Computed values

TiSi2/diamond(100) Schottky junction | r²SCAN | interfacial energy σ 3.58 J/m²
AlP(110) [F-43m]/ZnGeAs2(110) [I-42d], coincidence cell 4 | r2SCAN+rVV10 with HSE06 band edges (remark: this method missed its lab check) | ΔEv (AlP relative to ZnGeAs2) -1.30 eV | ΔEc (AlP relative to ZnGeAs2) -0.05 eV